First-principles data

According to DFT-LDA, an ultrathin sheet of CoVS2Br2 (biaxial strain ε∥ = +1.5%) (remark: doubtful) has an E_vac − EF of 5.21 eV. At the DFT (PBEsol) level, an ultrathin sheet of CrNbSe4 shows an E_vac − EF of 5.08 eV.